First-principles data

DFT (r2SCAN) run on rhodium silicide (RhSi) (space group Pnma), Au substitutional on Si finished: Au Bader charge = -0.49 e, local magnetic moment on Au = 0 μB, defect relaxation volume = 7.7 Å³, shortest Au-Si interatomic distance = 2.56 Å, shortest Au-Rh interatomic distance = 2.61 Å